## amorphous InGaZnO4 (cooled at 270 K/ps), In atom (with a share of the trapped electrons; neighbours O at 2.12, 2.14 and 2.18 Å; nearest metal In at 2.90 Å; 3.11 Å from the defect) at interstitial H (charge -1; as a hydroxyl; nearest metals Ga at 2.5 Å, Ga at 2.6 Å, Zn at 2.6 Å, In at 2.7 Å and Ga at 2.8 Å)
r2SCAN results
remark: such values missed their lab check, which had only other elements; a learned potential made the glass; it may ionize in a larger cell; metals trap two of the electrons, and in HSE06 such forms are almost never as stable as charge +1; includes a lasting rearrangement of the glass
quadrupole coupling C_Q of ¹¹⁵In: -271 MHz
field-gradient asymmetry η: 0.16